MgCu2In (Fm-3m), (110) surface, 4.4 Å film; r2SCAN+SOC (remark: doubtful: it includes the strain energy of another functional's geometry); surface energy γ 0.89 J m⁻²
RuP3 (ruthenium phosphide) (P-1), (001) face, film thickness 10.9 Å; DFT-r2SCAN; surface energy γ 1.88 J m⁻²
intermetallic MgTi2Ir2 (P4/mbm), (101) face, film thickness 10.9 Å; DFT-HSE06 (remark: doubtful: it includes the strain energy of another functional's geometry); surface energy γ 2.18 J m⁻²
InGa3N2As2 (R3m), (11-20) face, film thickness 7.2 Å; DFT-r2SCAN (remark: doubtful: the cell isn't fully relaxed); surface energy γ 0.02 J m⁻²
Sc4InSnC2 (scandium indium tin carbide) (P-6m2), (11-20) face, film thickness 5.0 Å; AM05 (remark: doubtful: it includes the strain energy of another functional's geometry); surface energy γ 1.62 J m⁻²
VW8 (I4/mmm), (100) surface, 18.8 Å film; HISS (remark: doubtful: it includes the strain energy of another functional's geometry); surface energy γ 4.90 J m⁻²
intermetallic Zr4NiGa (P4/mcc), (101) face, film thickness 8.2 Å; DFT (LDA) (remark: doubtful: it includes the strain energy of another functional's geometry); surface energy γ 1.92 J m⁻²
intermetallic Th2Pd2In (P4/mbm), (100) face, film thickness 15.6 Å; DFT-PBEsol; surface energy γ 1.65 J m⁻²
Sr4S3 (strontium sulfide) (R-3m), (10-11) face, film thickness 10.9 Å; rev-vdW-DF2 (remark: doubtful: it includes the strain energy of another functional's geometry); surface energy γ 0.94 J m⁻²
intermetallic Ti3Ir2NiGa3 (P-62m), (10-10) face, film thickness 6.1 Å; vdW-DF-cx (remark: doubtful: it includes the strain energy of another functional's geometry); surface energy γ 2.78 J m⁻²
RbFeMo2O8 (rubidium iron molybdenum oxide) (P-3), (10-10) face, film thickness 4.9 Å; DFT-r2SCAN (remark: not the ground state; doubtful: it includes the strain energy of another functional's geometry); surface energy γ 0.60 J m⁻²
α-Nb2C (Pnma), (010) face, film thickness 4.6 Å; DFT-r2SCAN; surface energy γ 3.07 J m⁻²
V3PO7 (R3m), (11-20) face, film thickness 8.0 Å; r2SCAN+D3(BJ)-ATM (remark: doubtful: it includes the strain energy of another functional's geometry); surface energy γ 1.70 J m⁻²
intermetallic NiAuSn6 (R-3), (10-10) face, film thickness 9.2 Å; r2SCAN+rVV10; surface energy γ 0.64 J m⁻²
GdRu2B2 (gadolinium ruthenium boride) (Fddd), (001) face, film thickness 9.7 Å; DFT-PBEsol; surface energy γ 2.34 J m⁻²
Cd4ZnS3Se2 (Cm), (010) face, film thickness 4.1 Å; DFT-HSE06; surface energy γ 0.28 J m⁻²
CaTi2N3 (Immm), (010) surface, 10.3 Å film; DFT (LDA) (remark: doubtful: it includes the strain energy of another functional's geometry); surface energy γ 1.55 J m⁻²
intermetallic Y2ScAg (P4/mmm), (110) face, film thickness 4.9 Å; r2SCAN+rVV10; surface energy γ 1.05 J m⁻²
intermetallic V4Pd5 (I4/mmm), (001) face, film thickness 5.5 Å; DFT-PBEsol; surface energy γ 2.22 J m⁻²
Cu2Sb3 (R-3c), (10-11) surface, 14.0 Å film; DFT-r2SCAN; surface energy γ 0.52 J m⁻²
geikielite (MgTiO3) (R-3), (10-11) surface, 8.3 Å film; HISS (remark: doubtful: it includes the strain energy of another functional's geometry); surface energy γ 1.53 J m⁻²
In4GaP2As3 (C2), (100) face, film thickness 14.0 Å; HISS (remark: doubtful: it includes the strain energy of another functional's geometry); surface energy γ 1.05 J m⁻²
intermetallic CaMgIn (Pnma), (100) face, film thickness 7.7 Å; DFT (LDA) (remark: doubtful: it includes the strain energy of another functional's geometry); surface energy γ 0.83 J m⁻²
ordered Ti2Ge0.5Si0.5 (P4/mcc), (101) face, film thickness 5.8 Å; MACE-MPA-0 (machine-learned potential); surface energy γ 1.79 J m⁻²
Ba5AuAg4 (P4/mmm), (110) surface, 8.5 Å film; DFT-PBEsol; surface energy γ 0.50 J m⁻²
intermetallic Mg6Pd2Zn (P-3m1), (11-20) face, film thickness 9.2 Å; DFT-PBEsol; surface energy γ 0.90 J m⁻²
Zr4CSb2As (P-3m1), (11-20) face, film thickness 3.6 Å; DFT-PBEsol; surface energy γ 1.27 J m⁻²
Ag2SnTe3 (silver tin telluride) (Fdd2), (010) face, film thickness 6.8 Å; PET-OMat-S (machine-learned potential); surface energy γ 0.25 J m⁻²
intermetallic V3W (Fm-3m), (110) face, film thickness 4.3 Å; DFT-PBEsol; surface energy γ 2.99 J m⁻²
HfTiN2 (I41/amd), (001) surface, 8.7 Å film; DFT (LDA); surface energy γ 1.93 J m⁻²
WAlO4 (tungsten aluminum oxide) (P2_1/c), (010) face, film thickness 6.8 Å; HISS (remark: doubtful: it includes the strain energy of another functional's geometry); surface energy γ 1.14 J m⁻²
MnCo5 (P4/mmm), (110) surface, 3.4 Å film; PET-OMat-S (machine-learned potential); surface energy γ 2.50 J m⁻²